BAs (110) covered by CaSi; r2SCAN with HSE06 band edges (remark: this method failed a lab check: a barrier's change between two contacts on one III–V crystal; this method failed a lab check: a barrier's change between two nitrides or other such compounds on Si or Ge); electron barrier: 1.57 eV; hole barrier: 0.19 eV
O as an interstitial at the interface of TiSi(001) on Si(111), 1.95×10¹⁴ per cm²; HSE (remark: this method puts another site lower; an idealized interface; the same calculation in r2SCAN failed its lab check); electron barrier: 0.29 eV; hole barrier: 0.86 eV
P42/mnm TaO2(110) on P21/m Zn3Mo2O9(10-2); r2SCAN+rVV10 with HSE06 band edges (remark: this method failed a lab check: a barrier's change between two metals on one substrate); electron barrier: 0.88 eV; hole barrier: 3.53 eV
NbAs2 (001) (C2/m)/ZnGeAs2 (110) (I-42d) Schottky contact; r2SCAN+rVV10 with HSE06 band edges (remark: this method failed a lab check: a barrier's change between two metals on one substrate); electron barrier: 0.88 eV; hole barrier: 0.14 eV
c-BN (110) covered by Au5Sn; r2SCAN with HSE06 band edges (remark: this method failed its lab check); electron barrier: 2.36 eV; hole barrier: 3.43 eV
BAs (001) covered by Ca; r2SCAN with HSE06 band edges (remark: this method failed a lab check: a barrier's change between two contacts on one III–V crystal; this method failed a lab check: a barrier's change between two nitrides or other such compounds on Si or Ge); electron barrier: 1.17 eV; hole barrier: 0.59 eV
YSi (111) (Cmcm)/NaYS2 (10-14) (R-3m) Schottky contact; r2SCAN+rVV10 with HSE06 band edges (remark: this method failed a lab check: a barrier's change between two metals on one substrate); electron barrier: 0.42 eV; hole barrier: 2.77 eV
Ac (110) (Fm-3m)/PaCl5 (110) (C2/c) Schottky contact; r2SCAN+rVV10 with HSE06 band edges (remark: this method failed a lab check: a barrier's change between two metals on one substrate); electron barrier: 0.43 eV; hole barrier: 3.07 eV
YH2 (110) (Fm-3m)/LaSb5O12 (10-14) (R-3m) Schottky contact; r2SCAN+rVV10 with HSE06 band edges (remark: this method failed a lab check: a barrier's change between two metals on one substrate); electron barrier: 1.39 eV; hole barrier: 3.32 eV
AlN (000-1) covered by ScNi2Ga; r2SCAN with HSE06 band edges (remark: this method failed its lab check); electron barrier: 1.80 eV; hole barrier: 3.81 eV
BP (001) covered by TiGe2; r2SCAN with HSE06 band edges (remark: this method failed a lab check: a barrier's change between two contacts on one III–V crystal; this method failed a lab check: a barrier's change between two nitrides or other such compounds on Si or Ge); electron barrier: 1.00 eV; hole barrier: 0.95 eV
TiTe on 3C-SiC(001); r2SCAN with HSE06 band edges (remark: this method failed its lab check); electron barrier: 0.36 eV; hole barrier: 1.86 eV
interface between Si0.9Ho0.1O1.95 and Si; r2SCAN with hybrid band edges (remark: a learned potential made the glass; this method failed its lab check; 4f levels left out); electron barrier: 2.979 eV; hole barrier: 4.605 eV
1L PtTe2 supported on Nb2CS2; r2SCAN+rVV10 with HSE06 band edges (remark: this method failed a lab check: a barrier's change between two contacts, against spectra); electron barrier: 1.011 eV; hole barrier: -0.36 eV
PdCu3 (100) (Pm-3m)/BaHfN2 (001) (P4/nmm) Schottky contact; r2SCAN+rVV10 with HSE06 band edges (remark: this method failed a lab check: a barrier's change between two metals on one substrate); electron barrier: 1.19 eV; hole barrier: 0.95 eV
Si (111) covered by VP4; r2SCAN with HSE06 band edges (remark: this method failed its lab check); electron barrier: 0.26 eV; hole barrier: 0.86 eV
Co (100) (Fm-3m)/WO3 (001) (P4/nmm) Schottky contact; r2SCAN+rVV10 with HSE06 band edges (remark: this method failed a lab check: a barrier's change between two metals on one substrate); electron barrier: -0.85 eV; hole barrier: 2.52 eV
SiGe (110) covered by VGe2; r2SCAN with HSE06 band edges; electron barrier: 0.73 eV; hole barrier: 0.31 eV
P63/mcm Zr5Si3(0001) on R-3c Al2O3(0001); r2SCAN+rVV10 with HSE06 band edges (remark: this method failed a lab check: a barrier's change between two metals on one substrate); electron barrier: 3.63 eV; hole barrier: 4.57 eV
Zr (10-10) (P6_3/mmc)/GdNbO4 (010) (C2/c) Schottky contact; r2SCAN+rVV10 with HSE06 band edges (remark: this method failed a lab check: a barrier's change between two metals on one substrate; 4f levels left out); electron barrier: 0.81 eV; hole barrier: 4.37 eV
Sn in place of Si at the interface of NiSi2(001) on Si(001), 1.69×10¹⁴ per cm²; r²SCAN (remark: an idealized interface; this method failed its lab check); electron barrier: 0.19 eV; hole barrier: 0.59 eV
AlGaN2 (000-1) covered by PdZn; r2SCAN with HSE06 band edges (remark: this method failed its lab check); electron barrier: 2.78 eV; hole barrier: 1.41 eV
In in place of Si at the interface of Sc3Si5(11-20) on Si(001), 1.12×10¹⁴ per cm²; r²SCAN (remark: an idealized interface; this method failed its lab check); electron barrier: 0.20 eV; hole barrier: 0.57 eV
SiGe (110) covered by YH2; r2SCAN with HSE06 band edges (remark: this method failed its lab check); electron barrier: 0.55 eV; hole barrier: 0.49 eV
6H-SiC (0001) covered by LuSi; r2SCAN with HSE06 band edges (remark: this method failed its lab check); electron barrier: 0.87 eV; hole barrier: 2.04 eV
Cmcm BaPd(010) on Pcca BiGaO3(100); r2SCAN+rVV10 with HSE06 band edges (remark: this method failed a lab check: a barrier's change between two metals on one substrate); electron barrier: 0.56 eV; hole barrier: 2.38 eV
AuSn4 (001) (Ccce)/Sm2O2S (0001) (P-3m1) Schottky contact; r2SCAN+rVV10 with HSE06 band edges (remark: this method failed a lab check: a barrier's change between two metals on one substrate; 4f levels left out); electron barrier: 0.86 eV; hole barrier: 3.07 eV
MoNi3 on Ge(001); r2SCAN with HSE06 band edges (remark: this method failed its lab check); electron barrier: 0.55 eV; hole barrier: 0.11 eV
interface between Ca0.8Al0.2O1.1 and SiGe; r2SCAN with hybrid band edges (remark: a learned potential made the glass; this method failed its lab check); electron barrier: 1.905 eV; hole barrier: 2.688 eV
CoSi2 on Si(001), with segregated N; r2SCAN with HSE06 band edges (remark: this method failed its lab check); electron barrier: 0.61 eV; hole barrier: 0.51 eV
MnIr (112) (P4/mmm)/InSb (110) (F-43m) Schottky contact; r2SCAN+rVV10 with HSE06 band edges (remark: this method failed a lab check: a barrier's change between two metals on one substrate); electron barrier: -0.23 eV; hole barrier: 0.32 eV
P42/n Hf3Ge(100) on Cmc21 SrBi2Ta2O9(100); r2SCAN+rVV10 with HSE06 band edges (remark: this method failed a lab check: a barrier's change between two metals on one substrate); electron barrier: 0.33 eV; hole barrier: 3.40 eV